| formula | space group | case | functional | result |
|---|---|---|---|---|
| CdCoO2 | P-4m2 | -1% [110] uniaxial strain | MACE-MPA-0 (machine-learned potential) | ΔE vs. the undeformed cell 0.169 meV/atom; uniaxial normal stress (compression negative) -0.372 GPa |
| Sn2Si3Ge5 | Imm2 | +1.5% [010] uniaxial strain | DFT (LDA) | ΔE vs. the undeformed cell 2.046 meV/atom; uniaxial normal stress (compression negative) 1.887 GPa |
| TaMoS4 | - | 2D slab, uniaxial strain of -0.5% in the sheet plane, transverse to the shortest primitive vector | PET-OMAD-S (machine-learned potential) | ΔE vs. the undeformed cell 0.217 meV/atom; uniaxial stress as force per unit width (positive for tension) -0.464 N/m |
| tetragonal hafnium oxide | - | -3% biaxial (001) strain at constant perpendicular cell length | DFT (PBEsol) | ΔE vs. the undeformed cell 43.14 meV/atom; average in-plane stress (tensile positive) -22.26 GPa |